r2SCAN-D4//ωB97X-D3(BJ) run on dissociative ionization of gas-phase MoO(OH) by electron impact to give Mo(OH)⁺ + O + 2e⁻ (remark: not checked against measurements) finished: thermochemical threshold energy at 0 K = 14.44 eV
rev-vdW-DF2//r2SCAN+rVV10 run on monolayer MoS2, after adsorbing 1.4 H per nm², reaction H(g) → H(surface), 1.40 nm² cell (remark: not checked against measurements) finished: mean reaction energy (from zero up to this coverage) = -0.96 eV
optB88-vdW//rev-vdW-DF2 run on an adlayer of CH3O on Al-terminated RuAl(100), 1.07 nm² cell (remark: not checked against measurements; the surface itself rearranges; at best metastable in rev-vdW-DF2; a forced packing, past saturation) finished: mean formation energy per adsorbate (13.0 per nm², against CH4(g), H2O(g) and H2(g)) = 0.49 eV
RPBE//rev-vdW-DF2 run on surface-bound PF2 on PtSi (011) in the b < a < c axis setting, Si-terminated (remark: the same calculation in rev-vdW-DF2 missed its lab check) finished: formation energy (against HF(g), PH3(g) and H2(g)) = -0.75 eV
ωB97M-V//PBE0-D3(BJ) run on gas-phase reaction BH2OH → BHO + H2 (remark: not checked against measurements) finished: reaction enthalpy at 298 K = 47.5 kJ/mol
rev-vdW-DF2//r2SCAN+rVV10 run on W(110), with half a layer of O in threefold hollows (2×1), reaction Hf(NEtMe)4 → C12H31HfN4* + H* (by C-H scission, on the surface's metal atoms; Hf(NEtMe)4 = tetrakis(ethylmethylamido)hafnium), 1.13 nm² cell (remark: r2SCAN+rVV10 missed its lab check on barriers; crowded by its periodic images) finished: activation barrier (from the adsorbed state) = 0.40 eV, transition-state energy (relative to the separated reactants) = -1.77 eV
r2SCAN on HSE06 geometries run on rutile GeO2, V(Ge) center, charge 0, spin 1, about Cs symmetry, nucleus: O with 3 Ge at 1.83 to 1.90 Å, 4.49 Å from the atom with the most spin, mean of 2 alike (remark: a lower, rearranged state exists; the state is in doubt; the ground state is unsure) finished: quadrupole coupling eQVzz/h of ¹⁷O = 7.36 MHz, net spin on the atom (in its Voronoi cell) = 0.011 electrons
B2GP-PLYP-D3(BJ)//ωB97X-D3(BJ) run on H atom loss on electron ionization of gaseous RhH2Cl leaving a rearranged RhHCl⁺ cation and 2 free electrons (remark: not checked against measurements; a species has a lower, rearranged form) finished: thermochemical threshold energy at 0 K = 10.68 eV